First-principles data

We ran optB88-vdW on a (001) slab of Ag2ClF2 (Fddd) (film thickness 4.7 Å) and found that its DOS near EF (about ±0.2 eV) is 0.522 states/eV per atom. When FePt3 (P63/mmc) is calculated with r²SCAN, the DOS near EF (about ±0.2 eV) is 0.601 states/eV per atom, the spin polarisation near the Fermi level is -20.11 % and the largest local magnetic moment (spin contribution) is 3.567 Bohr magnetons. When FePt3 (Pm-3m) is measured, the ordered moment is 3.3 μB (for Fe). When the (10-10) surface of Sc2Ni3Zn (P63/mmc) (12.9 Å film) is calculated with r2SCAN+rVV10, the DOS near EF (about ±0.2 eV) is 0.673 states/eV per atom. We ran PBEsol on a (10-10) slab of V2Mo3Cr4 (P-3m1) (film thickness 7.3 Å) and found that its DOS near EF (about ±0.2 eV) is 0.999 states/eV per atom. We ran PBEsol on Ir4Ni5 (I4/mmm) and found that its DOS near EF (about ±0.2 eV) is 1.542 states/eV per atom. When a (100) slab of IrCu8 (I4/mmm) (film thickness 7.6 Å) is calculated with rMS-RPBEl, the DOS near EF (about ±0.2 eV) is 0.483 states/eV per atom. We ran r²SCAN on a (100) film of La3PtTe2 (about 9 Å thick (on the ordered crystal's own axes)) and found that its DOS near EF (about ±0.2 eV) is 0.829 states/eV per atom. When a (11-20) slab of Ag6Cu (R-3m) (film thickness 4.3 Å) is calculated with HISS (remark: doubtful), the DOS near EF (about ±0.2 eV) is 0.329 states/eV per atom. We ran HSE12 on a (010)-oriented film of Au6Ag5Sn (~9 Å thick ({11-20} of the parent hexagonal lattice)) and found that its DOS near EF (about ±0.2 eV) is 0.243 states/eV per atom. We ran LDA on a (100) slab of CoNiSi2 (P2_1) (film thickness 4.4 Å) and found that its DOS near EF (about ±0.2 eV) is 0.531 states/eV per atom. We ran PBEsol on a (11-20)-oriented film of SrPtAs (~11 Å thick, indexed on the ordered crystal's axes, outermost Sr replaced by Ba) and found that its DOS near EF (about ±0.2 eV) is 0.460 states/eV per atom. We ran HSE06 on a (11-20) slab of Fe2PtNi (R-3m) (film thickness 6.5 Å) and found that its DOS near EF (about ±0.2 eV) is 0.239 states/eV per atom, its spin polarisation near the Fermi level is 25.84 % and its largest local magnetic moment (spin contribution) is 3.459 Bohr magnetons.